Simulation summary

When wurtzite gallium arsenide in P63mc (under biaxial strain of +3% in the (11-20) plane) is calculated with HSE06, the computed band gap is 0.70 eV. In experiments on unstrained GaAs (F-43m), the band gap is 1.42 eV (300 K, bulk).
We ran WC on orthorhombic strontium molybdate(IV) (remark: doubtful) and found that its density of states within about 0.2 eV of the Fermi level is 0.386 states/eV per atom.
We ran OFR2 on YRh2GeP in I4mm and found that its density of states within about 0.2 eV of the Fermi level is 0.563 states/eV per atom.
When Cu2ZnSiSSe3 in Cm is calculated with r2SCAN, the hole mass (harmonic mean over directions) is 0.394 m_e and the median energy of the optical transitions is 5.170 eV.
We ran SevenNet-0 (machine-learned potential) on InGa4Al2P7 in R3m and found that its elastic constant C44 is 25.17 GPa, its Poisson's ratio (Hill average) is 0.326, its Vickers hardness (empirical estimate) is 4.330 GPa, its longitudinal speed of sound in a polycrystal is 5.512 km/s, its transverse speed of sound in a polycrystal is 2.803 km/s and its elastic Debye temperature is 335.8 K.
When Rb2NaZnF6 in I4/mmm (with the lattice vectors of K2NaZnF6) is calculated with PBEsol, the density of states within about 0.2 eV of the Fermi level is 0.838 states/eV per atom, the shear modulus (Hill average) is 25.03 GPa, the Young's modulus (Hill average) is 65.39 GPa, the Poisson's ratio (Hill average) is 0.306, the longitudinal speed of sound in a polycrystal is 4.539 km/s and the transverse speed of sound in a polycrystal is 2.398 km/s.
We ran BEEF-vdW on CuHg2GaS4 in Aem2 (remark: doubtful: it includes the strain energy of another functional's geometry) and found that its energy relative to the I-4 order is 6.385 meV/atom.
We ran Stillinger-Weber (force field) on Cd3HgTe4 in R3m and found that its volume is 33.9 Å³ per atom.
We ran r2SCAN on LuYMg6 in P4/mmm (with the lattice vectors of LuYIn6) and found that its mean distance to the nearest neighbour is 3.231 Å and its mean distance from the Mg site to its 12 nearest neighbours is 3.248 Å.
We ran SG4 on ZrTa2C in Cmmm and found that its computed band gap is 0.00 eV.
When orthorhombic beryllium silicon nitride in Pna21 (uniaxial strain ε = -1.6% along [010]) is calculated with HSE06@PBE, the computed band gap is 6.38 eV.
We ran r2SCAN on TaTi2Mo3 in I4/mmm and found that its formation energy is -0.07 eV per atom.
We ran HSE06 on antifluorite potassium hexachlororhenate (uniaxial strain ε = -1.5% along [001]) (remark: not the ground state) and found that its largest spin moment on one atom is 2.612 μB, its energy relative to the unstrained cell is 0.333 meV/atom and its uniaxial stress, positive in tension is -0.217 GPa. In experiments on unstrained K2ReCl6 (Fm-3m), the ordered moment is 2.6 μB (for Re, neutron diffraction).
We ran MS2 on Ag2CdGeSSe3 in Cm (remark: doubtful: it includes the strain energy of another functional's geometry) and found that its formation energy is -0.25 eV per atom.
When MnPt6In in P4/mmm is calculated with PBEsol, the density of states within about 0.2 eV of the Fermi level is 0.769 states/eV per atom, the spin polarisation near the Fermi level is 15.00 %, the largest spin moment on one atom is 3.624 μB, the magnetocrystalline anisotropy (positive for an easy axis) is -0.029 meV/atom, the magnetocrystalline anisotropy per volume (positive for an easy axis) is -0.309 MJ/m³ and the orbital moment of the most magnetic element is 0.034 μB.
We ran WC on Mg2SnHg2S5 in R3m (under 8 GPa pressure) and found that its density of states within about 0.2 eV of the Fermi level is 0.132 states/eV per atom.
We ran PBEsol on Mn5Co6Ge in Immm and found that its net magnetic moment is 1.75 μB per atom.
We ran PBEsol on Ta5VRhNi in Pmm2 and found that its volume is 15.8 Å³ per atom.
When ReSSe in Cm is calculated with r2SCAN+D3(BJ), the mean distance from the Re site to its 6 nearest neighbours is 2.466 Å.
When Heusler Co2MnGa is calculated with r2SCAN+SOC, the density of states within about 0.2 eV of the Fermi level is 0.698 states/eV per atom, the largest spin moment on one atom is 3.041 μB, the largest orbital moment on one atom, in size is 0.013 μB and the energy relative to the P4/mmm (form 1) structure is -53.85 meV/atom. When it is measured, the ordered moment is 3 μB (L21, for Mn).
We ran r2SCAN+D4 on C9H6AuClN3PS3 in P-1 (under 6 GPa pressure) and found that its hole mass (harmonic mean over directions) is 1.333 m_e.
We ran HSE06 on Co2NiPt2 in R3m and found that its computed band gap is 0.00 eV.
When CrCoPt6 in P4mm (under biaxial strain of -1% in the (001) plane) is calculated with r2SCAN, the volume is 14.5 Å³ per atom.
When Cr4ZrSe8 in P-3m1 (under biaxial strain of +1.5% in the (0001) plane) is calculated with r2SCAN, the net magnetic moment is 0.90 μB per atom.